compound	symmetry	case	theory	remark	result
Cs3Cd2Cl7	I4/mmm	-	SevenNet-0 (machine-learned potential)	without LO-TO splitting	ω_max(Γ) 199 cm⁻¹
cubic HfNb2O7	Pa-3, No. 205	on the lattice of HfV2O7	HISS	-	calculated band gap 6.34 eV
orthorhombic Cu2CdSiS2Se2	Fmm2, No. 42	at 0.5 GPa	PBEsol	-	lowest q = 0 optical phonon frequency ν_opt (minus sign if imaginary) 47.25 cm⁻¹
orthorhombic NbReMo2Se8	Pmm2, No. 25	+1.5% biaxial strain in the (010) plane	rVV10	without LO-TO splitting	ω_max(Γ) 300 cm⁻¹
tetragonal HfThCl8	I-4m2, No. 119	-	HSE06+BSE	doubtful	Eb (lowest direct exciton) 1.028 eV; energy of the lowest optically active exciton 4.003 eV; n_BSE(589 nm) 2.107
Sc4OSe3	Cmmm	-	PBEsol	doubtful	ρ(300 K) 100.9 uOhm cm
trigonal ScSiTe3	P-31m, No. 162	-	HSE06+D3(BJ)	without LO-TO splitting	ω_max(Γ) 540 cm⁻¹
tetragonal Al4NAs2Sb	I-4, No. 82	-	r2SCAN	without LO-TO splitting	ω_max(Γ) 559 cm⁻¹
monoclinic ordered Ga0.5Al0.5N	Cm, No. 8	+2.25% uniaxial strain along [100], other dimensions held	PBEsol	without LO-TO splitting	ω_max(Γ) 681 cm⁻¹
tetragonal Ta5W	P4/mmm, No. 123	-	r2SCAN	-	lattice parameter a 3.271 Å; unit-cell parameter c 9.890 Å; ρ_calc 17.08 g/cm3; mean nearest-neighbour distance 2.820 Å
orthorhombic Ta2WN3	Amm2, No. 38	-	PBEsol	-	ρ(300 K) 36.4 uOhm cm
tetragonal Ni5Cu	P4/mmm, No. 123	on the lattice of Ni5Ag	rVV10+SOC	-	density of states within about 0.2 eV of the Fermi energy 1.569 states/eV per atom; maximum spin magnetic moment on a single atom 0.675 Bohr magnetons; largest orbital moment magnitude on any atom 0.056 Bohr magnetons